When Mg3Nb6O11 in P-3m1 is calculated with r²SCAN, with faces that a learned potential relaxed and DFT didn't, the formation energy of a 5 nm particle, from slabs that a learned potential relaxed and DFT didn't is -2.498 eV per atom.